Cu2InLaO4 (P-3m1) was studied in BLYP+D3, where its CBM effective mass equals 0.42 m_0. Within MGGAC, Bi2SbScTe6 (Pm) is found to have a CBM effective mass of 0.51 m_0.